DFT results

When Ba₃In₂Sb₄ [C2/m] is calculated with r2SCAN+rVV10, the lightness (L*) is 73, the a* is 0.00, the CIELAB yellow-blue coordinate b* is 1 and the C* is 1.
When LiV2(PO4)3 [P21/c] is calculated with HSE, the calculated electronic band gap is 2.70 eV.